DFT results

Formula	System	Theory	Remark	Log10 of the Eyring rate per bond in s⁻¹ (80 °C, 1 mol/L of etchant)	Log10 of the Eyring rate per bond in s⁻¹ (160 °C, 1 mol/L of etchant)
reaction of H3O⁺(aq) with the WO3 model cluster WO2(OH)-OWO2OH that hydrolyzes the W–O bond	no explicit water beyond the model, etchant concentration 1 mol·L⁻¹, hydrolysis mechanism	PBE0-D3(BJ)/SMD//B3LYP-D4	this method missed its lab check; the change with temperature is unreliable; rough, as its top isn't a saddle; the metal has fewer neighbors than in many solids, so may react far more easily than its film; the metal may hold too few waters; with so few waters the barrier may be far off; ωB97M-V's barriers on metals are below measured ones; forms with a further bridge, which can be much lower, were left out	7.3	8.4